{"compound": "bare Ru(0001)", "system": "tricarbonyl(trimethylenemethane)ruthenium adsorbed on a full inhibitor layer of octylphosphonic acid (bound by OctPO3H2 → PC8H18O3* + ½ H2; 5.7 per nm²), less one molecule per cell,, 1.57 nm² cell", "method": "transition-state theory on rev-vdW-DF2//r2SCAN+rVV10", "remark": "not checked against measurements; the reference layer relaxed to a lower form; with estimated vibrations", "log10 of the molecular desorption rate constant in s⁻¹ at 150 °C": 12.3}
{"compound": "HfO2(-111) (monoclinic, hydroxylated, terminal OH 2.3/nm², bridging OH 2.3/nm²)", "system": "tetrakis(dimethylamido)hafnium adsorbed on a full inhibitor layer of (dimethylamino)trimethylsilane (bound by SiMe3(NMe2) + H* → SiC3H9* + C2H7N; 3.1 per nm²), A = 1.31 nm² per cell", "method": "transition-state theory on HSE06-D3(BJ)//r2SCAN+rVV10", "remark": "not checked against measurements; with estimated vibrations", "log10 of the molecular desorption rate constant in s⁻¹ at 150 °C": 11.5, "log10 of the molecular desorption rate constant in s⁻¹ at 250 °C": 13.0}
{"compound": "bare TiN(100)", "system": "(ethylcyclopentadienyl)(pyrrolyl)ruthenium adsorbed on a full inhibitor layer of aniline (bound by aniline → C6H6N* + ½ H2; 4.5 per nm²), less one molecule per cell,, 1.78 nm² cell", "method": "transition-state theory on rev-vdW-DF2//r2SCAN+rVV10", "remark": "not checked against measurements; with estimated vibrations", "log10 of the molecular desorption rate constant in s⁻¹ at 150 °C": 12.9}
{"compound": "bare W(110)", "system": "H2 adsorbed on a full inhibitor layer of ethanethiol (bound by EtSH → C2H5S* + ½ H2; 6.1 per nm²), 1.48 nm² cell", "method": "transition-state theory on rev-vdW-DF2//r2SCAN+rVV10", "remark": "r2SCAN+rVV10 missed its lab check on layers' densities and losses", "log10 of the molecular desorption rate constant in s⁻¹ at 150 °C": 11.5, "log10 of the molecular desorption rate constant in s⁻¹ at 250 °C": 11.4, "log10 of the molecular desorption rate constant in s⁻¹ at 350 °C": 11.3, "log10 of the molecular desorption rate constant in s⁻¹ at 450 °C": 11.2}
{"compound": "Cu (111), bare", "system": "tricarbonyl(trimethylenemethane)ruthenium adsorbed on a full inhibitor layer of octylphosphonic acid (bound by OctPO3H2 → PC8H18O3* + ½ H2; 5.4 per nm²), less one molecule per cell,, A = 1.48 nm² per cell", "method": "transition-state theory on optB88-vdW//r2SCAN+rVV10", "remark": "not checked against measurements; the reference layer relaxed to a lower form; with estimated vibrations", "log10 of the molecular desorption rate constant in s⁻¹ at 150 °C": 12.7}
{"compound": "Cu2O(100) with 5.6 bridging OH per nm² (a model of copper's native oxide), carrying the product of Mo(C6H6)2 → C12H11Mo* + H* (by C-H scission)", "system": "H2 adsorbed, A = 1.43 nm² per cell", "method": "transition-state theory on optB88-vdW//r2SCAN+rVV10", "remark": "not checked against measurements; the precursor's own reaction is doubtful", "log10 of the molecular desorption rate constant in s⁻¹ at 150 °C": 12.8, "log10 of the molecular desorption rate constant in s⁻¹ at 250 °C": 12.9, "log10 of the molecular desorption rate constant in s⁻¹ at 350 °C": 12.9, "log10 of the molecular desorption rate constant in s⁻¹ at 450 °C": 12.9}
{"compound": "Pt (111), bare", "system": "tetrakis(dimethylamido)hafnium adsorbed on a full inhibitor layer of pyridine (bound by pyridine → C5H4N* + ½ H2; 4.2 per nm²), A = 1.67 nm² per cell", "method": "transition-state theory on r2SCAN+rVV10", "remark": "not checked against measurements; with estimated vibrations", "log10 of the molecular desorption rate constant in s⁻¹ at 150 °C": 12.0}
{"compound": "amorphous SiO2 with 4.1 OH/nm²", "system": "MoCl5 adsorbed on a full inhibitor layer of octylphosphonic acid (bound by OctPO3H2 + OH* → PC8H18O3* + H2O; 4.1 per nm²), A = 1.45 nm² per cell", "method": "transition-state theory on optB88-vdW//r2SCAN+rVV10", "remark": "not checked against measurements; one patch of a glass that a learned potential made; the slab has a lower form; with estimated vibrations", "log10 of the molecular desorption rate constant in s⁻¹ at 250 °C": 10.8, "log10 of the molecular desorption rate constant in s⁻¹ at 400 °C": 12.1, "log10 of the molecular desorption rate constant in s⁻¹ at 550 °C": 12.9}
{"compound": "hydroxylated wurtzite ZnO(0001) (5.6 bridging OH/nm²)", "system": "bis(ethylcyclopentadienyl)ruthenium adsorbed on a full inhibitor layer of butanethiol (bound by BuSH + OH* → C4H9S* + H2O; 5.5 per nm²), A = 1.44 nm² per cell", "method": "transition-state theory on optB88-vdW//r2SCAN+rVV10", "remark": "not checked against measurements; the polar slab has an unscreened field; with estimated vibrations", "log10 of the molecular desorption rate constant in s⁻¹ at 150 °C": 11.7, "log10 of the molecular desorption rate constant in s⁻¹ at 250 °C": 13.0}
{"compound": "(2×1)-reconstructed Si0.5Ge0.5(100) with each dimer atom capped by one Cl", "system": "Si3H8 adsorbed, A = 1.22 nm² per cell", "method": "transition-state theory on HSE06-D3(BJ)//r2SCAN+rVV10", "remark": "not checked against measurements; one random arrangement of the alloy", "log10 of the molecular desorption rate constant in s⁻¹ at 150 °C": 12.3}
{"compound": "β-Si3N4(0001) with Si-H and NH surface densities of 6.0 and 6.0 nm⁻²", "system": "tricarbonyl(trimethylenemethane)ruthenium adsorbed, A = 1.50 nm² per cell", "method": "transition-state theory on rev-vdW-DF2//r2SCAN+rVV10", "remark": "not checked against measurements", "log10 of the molecular desorption rate constant in s⁻¹ at 150 °C": 12.7}
{"compound": "Mo (110), bare", "system": "H2 adsorbed on a full inhibitor layer of pyridine (bound by pyridine → C5H4N* + ½ H2; 4.6 per nm²), A = 1.54 nm² per cell", "method": "transition-state theory on optB88-vdW//r2SCAN+rVV10", "remark": "r2SCAN+rVV10 missed its lab check on layers' densities and losses", "log10 of the molecular desorption rate constant in s⁻¹ at 150 °C": 12.6, "log10 of the molecular desorption rate constant in s⁻¹ at 250 °C": 12.6, "log10 of the molecular desorption rate constant in s⁻¹ at 350 °C": 12.6, "log10 of the molecular desorption rate constant in s⁻¹ at 450 °C": 12.6}